Computed values

r²SCAN predicts that an O atom (bonded to 2 Ga and 1 Zn; 2.37 Å from the defect) at interstitial H (charge -1; as a hydroxyl; nearest metals In at 2.6 Å, Zn at 2.6 Å, Ga at 3.0 Å, Ga at 3.0 Å and Ga at 3.1 Å) in low-density a-InGaZnO4 (ρ = 5.24 g/cm³) (remark: such values missed their lab check; a learned potential made the glass; metals trap two of the electrons, and in HSE06 such forms are almost never as stable as charge +1) has a quadrupole coupling C_Q of ¹⁷O of -3.22 MHz and a field-gradient asymmetry η of 0.73.
HSE06-D3(BJ)//r²SCAN+rVV10 predicts that the reaction O-[C3H9Si]* + Hf(NMe2)4 → O-Hf(NMe2)3* + [C3H9Si]NMe2 (Hf(NMe2)4 = tetrakis(dimethylamido)hafnium) at a full inhibitor layer of chlorotrimethylsilane (bound by SiMe3Cl + H* → SiC3H9* + HCl; 2.5 per nm²), less one molecule per cell, on amorphous HfO2 surface with an OH density of 6.7 nm⁻² (lateral cell area: 1.19 nm²) (remark: not checked against measurements; one patch of a glass that a learned potential made; other bonds change too) has a reaction energy (from the separated reactants to the adsorbed products) of -1.45 eV and a reaction energy (from the separated reactants to the separated products) of -0.68 eV.
PBEsol ΔSCF on r²SCAN+rVV10 geometries predicts that a C atom (in a molecule with no bond to the surface; bonded to 2 H, C and Si) of intact adsorbed Si(nPr)(OMe)3 on amorphous SiO2 with 4.1 Si-CH3 per nm² (coverage 0.69 per nm²) (remark: its lab check passed, but had no case like this; one small patch, and a learned potential made the glass) has a core-level C 1s binding energy (from the vacuum level of the adsorbate-free surface, calibrated to one measured line) of 289.12 eV.
r²SCAN+rVV10//rev-vdW-DF2 predicts that the reaction 2 Ni(CH2CHCH2)Cp(g) + SiH4(g) → Ni2Si(s) + 2 CpH(g) + 2 CH3CHCH2(g) (remark: this method missed its lab check, putting depositions too far uphill) has an electronic reaction energy of -3.74 eV, a reaction free energy with each gas at 1 bar (200 °C) of -4.35 eV, a reaction free energy with each gas at 1 bar (300 °C) of -4.54 eV and a reaction free energy with each gas at 1 bar (400 °C) of -4.71 eV.
HISS gives Ga-site Ni in As1 Ga1 (net magnetization 2 μB (q = -1), 1 μB (q = -2)) (remark: such barriers missed their lab check, and real ones can be far lower) a classical capture barrier from the configuration-coordinate curves (electron capture at charge -1) of 0.07 eV and a Marcus capture barrier (electron capture at charge -1) of 0.05 eV.
ωB97M-V/SMD//B3LYP-D4 gives HO2⁻-induced Ge–Si scission in Ge(SiH3)(OH)2-SiH3 (a cluster mimicking SiGe) in aqueous medium via a pathway that preserves the reagent's O–O bond (with 3 extra explicit water molecules and 1 M etchant, via an associative route) (remark: this method missed its lab check; the change with temperature is unreliable; ωB97M-V's barriers for Ge and SiGe are far above those from measured etch rates) a Gibbs energy barrier at 80 °C (largest rise from the reactants or any minimum reached first) of 98.1 kJ/mol and a log10 of the Eyring rate per bond in s⁻¹ (80 °C, 1 mol/L of etchant) of -1.6.
r²SCAN+rVV10 predicts that wurtzite AlN with Mg on 12.5% of the cation sites and Si on 12.5% of the cation sites (stress-free, one quasi-random Al36Mg6Si6N48 cell, uniform polarization reversal through the layered hexagonal structure) (remark: this method missed its lab check; real films switch at far lower fields) has an intrinsic coercive field from the path's steepest slope (forward) of 31.8 MV/cm and an intrinsic coercive field from the path's steepest slope (backward) of 31.7 MV/cm.
r²SCAN gives N at an interstitial site in cubic Al1 Rh1 (space group Pm-3m) (a further low-energy site, N surrounded by 2 Al and 4 Rh, offset 1.49 Å from the closest undisplaced Al position) a Bader charge of N of -1.72 e and a Bader volume of N of 10.2 Å³.
r²SCAN+rVV10 gives the band of the bend of GeH bonded to three Si (2 modes per cell) on Si0.5Ge0.5(100)-(2×1), with one H on each dimer atom (1.2 nm² cell) (remark: not checked against measurements; this method's intensities are noisy on Si and Ge, and weak ones by twofold or more; one random arrangement of the alloy) an infrared intensity (per cell, field normal to the surface) of 0.3 km/mol.
ωB97M-V//ωB97X-D3(BJ) gives the gas-phase dissociation B(NH3)⁺ → B⁺ + NH3 (remark: not checked against measurements) a dissociation energy at 0 K of 3.02 eV.
LDA gives lutetium-doped wurtzite GaN (25% of cation sites) (cell relaxed to zero stress, single Ga36Lu12N48 SQS, all units switched together via the layered hexagonal phase) (remark: the same calculation in r2SCAN+rVV10 missed its lab check; real films switch at far lower fields) an intrinsic coercive field from the path's steepest slope (forward) of 26.4 MV/cm and an intrinsic coercive field from the path's steepest slope (backward) of 25.6 MV/cm.
rev-vdW-DF2 predicts that Ta(NtBu)(NEt2)3 adsorbed on bare Co(0001) (not dissociated, surface concentration 0.68E14 cm-2) (remark: partly dissociated, with a bond stretched by over 18%) has a shortest bond from adsorbate Ta to surface Co of 2.57 Å.
ωB97M-V//ωB97X-D3(BJ) gives the gas-phase ion-pair formation e⁻ + InCl2(dmp) → InCl2⁻ + dmp⁺ (rearranged) + e⁻ (dmp: 3-dimethylaminopropyl) (remark: not checked against measurements) a thermochemical threshold energy at 0 K of 5.22 eV.
optB88-vdW//rev-vdW-DF2 gives HCOOH* → HCO* + OH* on CO-precovered Rh(111) (6.0 CO/nm²) (simulation cell of 1.01 nm² in the surface plane) (remark: not checked against measurements) a reaction energy (each species adsorbed separately) of 0.20 eV.
HSE06 on r²SCAN geometries predicts that a Zn atom (bonded to 4 O; 3.92 Å from the defect) at an O vacancy (charge +2; the missing O was bonded to 4 In; nearest metals In at 2.1 Å, In at 2.2 Å, In at 2.6 Å, In at 2.9 Å and In at 3.5 Å) in In-Ga-Zn oxide (amorphous, 2:1:1 metal atomic ratio) (remark: such values missed their lab check; a learned potential made the glass) has a quadrupole coupling C_Q of ⁶⁷Zn of 20.6 MHz.
r²SCAN+rVV10 predicts that interstitial Cr in h-BN (space group P63/mmc) has a distance from the Cr atom to its nearest neighbour, N (charge +2) of 2.19 Å, a distance from the Cr atom to its nearest neighbour, N (charge +1) of 2.18 Å, a distance from the Cr atom to its nearest neighbour, N (charge 0) of 2.21 Å and a distance from the Cr atom to its nearest neighbour, B (charge -1) of 2.14 Å.
PBE0-D3(BJ)//ωB97X-D3(BJ) gives the formation of the InH⁺/I⁻ ion pair in electron collisions with free InHI molecules (remark: not checked against measurements) a thermochemical threshold energy at 0 K of 6.69 eV.
r²SCAN+rVV10 gives an adatom of S on free-standing monolayer MoS2 (2H) under 2% biaxial compression (remark: not checked against measurements) a formation energy when neutral (from α-S) of 1.06 eV, a formation energy when neutral (Mo-rich) of 2.43 eV and a formation energy when neutral (S-rich) of 1.06 eV.
r²SCAN+rVV10 gives lutetium-doped wurtzite AlN (25% of cation sites) (cell relaxed to zero stress, single Al36Lu12N48 SQS, all units switched together via the layered hexagonal phase) a volume per cation site (at the transition state) of 22.33 Å³, a c/a ratio (at the transition state) of 1.276 and a calculated band gap (at the transition state) of 2.2 eV.
LDA on r²SCAN+rVV10 geometries gives a proton bound to O at the head-to-tail 90° domain wall on (011) in polar orthorhombic (Pca21) HfO2 (a twin that exchanges b and c, by the operation (a,c,b), charge +1, defect at (0.25, 0.75, 0.75) of the non-polar parent's cell, 3-fold O site, one defect per 74 Å² of wall) (remark: not checked against measurements; the periodic cell distorts the wall's potential step; uncorrected for its images' field, which can attract the wall) a size of its energy difference between the two domains of 0.001 eV.
rev-vdW-DF2 predicts that HCl adsorbed on the Mo (321) facet (remark: some starts fell apart, so it may be short-lived) has a zero-point energy change on adsorption of 0.03 eV, a net Bader charge on the adsorbate of -0.06 e, a work function change on adsorption (one adsorbate per 1.11 nm²) of -0.61 eV and a highest harmonic wavenumber of the adsorbate of 2438 cm-1.
r²SCAN ΔSCF on r²SCAN+rVV10 geometries gives a surface N atom (bonded to 5 Ti, and to Si of the adsorbate; level with the adsorbate-free surface's top heavy atom) beside intact adsorbed SiH4 on clean (100) surface of TiN (surface coverage 0.86 nm⁻²) (remark: its lab check passed, but had no case like this) a core-level N 1s binding energy (from the Fermi level, calibrated to one measured line) of 397.52 eV, a core-level N 1s binding-energy shift (relative to the substrate's own line) of 0.30 eV, an initial-state part of the N 1s shift (relative to the substrate's own line) of 0.02 eV and a final-state (screening) part of the N 1s shift (relative to the substrate's own line) of 0.28 eV.
r²SCAN+rVV10 gives a short-circuited MoN(0001)/Ga0.67Sc0.33N(0001)/MoN(0001) capacitor with a wurtzite film and N-terminated electrodes (8 cation monolayers, alloy ordered with zigzag chains of the minor cation, misfit taken up by straining the NiAs-type MoN, atomically abrupt interfaces, no domain walls) (remark: not checked against measurements) a mean out-of-plane polar cation-anion offset in the bulk of 0.58 Å.
PBEsol gives H at an interstitial site in corundum (Al2O3) (in the most stable geometry along its diffusion pathway) (remark: not checked against measurements) a relaxation volume (charge +1, Fermi level at the valence band top) of 3.0 Å³ and a relaxation volume (charge +1, Fermi level at the conduction band bottom) of 11.2 Å³.
LDA predicts that a van der Waals stack of two oppositely oriented SnS2 monolayers in the AbC AcB arrangement (2 GPa pressure applied perpendicular to the layers, first letter is the lowest site, anion sites in capitals) (remark: not checked against measurements) has a valence band maximum relative to the vacuum above of -6.682 eV and a conduction band minimum relative to the vacuum above of -5.480 eV.
PBEsol on HSE06 geometries predicts that a Ga-on-N antisite defect in Ga1 N1 (charge +3, spin 1/2, about Cs symmetry, nucleus: Ga with 3 N at 1.88 to 1.93 Å and 1 Ga at 2.38 Å, 2.38 Å from the atom with the most spin) (remark: this charge is never the stable one) has a quadrupole coupling eQVzz/h of ⁶⁹Ga of 50.9 MHz and a net spin on the atom (in its Voronoi cell) of 0.101 electrons.
DD-r²SCAN gives the complex formed by O-site N and H at an interstitial site in cubic In2O3 (ground-state structure at each charge state q) (remark: the pair may not be bound; the supercell may bias an open shell's anisotropy; not checked against measurements) a lowest principal value of the elastic dipole (positive if it expands the crystal) (charge +3, Fermi level at the valence band top) of 10.2 eV, a middle principal value of the elastic dipole (positive if it expands the crystal) (charge +3, Fermi level at the valence band top) of 15.1 eV and a highest principal value of the elastic dipole (positive if it expands the crystal) (charge +3, Fermi level at the valence band top) of 19.3 eV.
DD-r²SCAN predicts that the complex formed by substitutional Ag and H at an interstitial site in Si (net magnetization 1 μB (q = -1), 0 μB (q = -2)) (remark: this level is far from its measurements; such barriers missed their lab check, and real ones can be far lower) has a classical capture barrier from the configuration-coordinate curves (electron capture at charge -1) of 0.02 eV, a Marcus capture barrier (electron capture at charge -1) of 0.02 eV and a Marcus capture barrier (hole capture at charge -2) of 2.47 eV.
ωB97M-V//ωB97X-D3(BJ) gives gaseous Sn(NEtMe)4 (name: tetrakis(ethylmethylamido)tin) (remark: not checked against measurements) a vertical ionization energy of 7.49 eV, an adiabatic ionization energy of 6.89 eV, an adiabatic electron affinity of 0.31 eV and an anion vertical detachment energy of 1.79 eV.
HSE06 on r²SCAN geometries predicts that a Zn atom (bonded to 5 O; 2.81 Å from the defect) (the higher in coupling of 2 such) at interstitial H (charge +1; as a hydroxyl; nearest metals Zn at 2.4 Å, In at 2.8 Å, Zn at 2.8 Å, Zn at 2.8 Å and In at 2.9 Å) in a-In-Zn-O (cation ratio In:Zn = 1:5) (remark: such values missed their lab check; a learned potential made the glass; includes a lasting rearrangement of the glass) has a quadrupole coupling C_Q of ⁶⁷Zn of 11.0 MHz.
unimolecular rate theory on r²SCAN-D4//PBE0-D3(BJ) predicts that gaseous TaI5 (p = 10 Pa, p(N2) = 100 Pa) (remark: the same calculation in ωB97M-V missed its lab check on main-group rates) has a log10 of an upper bound on the total one-step unimolecular decomposition rate in s⁻¹ (100 °C) of -8.8, a log10 of an upper bound on the total one-step unimolecular decomposition rate in s⁻¹ (200 °C) of -3.6, a log10 of an upper bound on the total one-step unimolecular decomposition rate in s⁻¹ (300 °C) of -0.6, a log10 of an upper bound on the total one-step unimolecular decomposition rate in s⁻¹ (400 °C) of 1.3 and a temperature at which an upper bound on the total one-step unimolecular decomposition rate reaches 0.01 s⁻¹ of 245 °C.
HSE06 (relaxed in HSE06) gives one F atom replacing one O atom in amorphous In-Ga-Zn oxide (In:Ga:Zn atomic ratio 4:1:1) (site average) (remark: a learned potential made the glass; not checked against measurements; some sites trap no further electrons; some of its traps are shallow in r2SCAN, and may ionise in a larger cell) a transition level below conduction band (+1/-1) of -1.16 eV.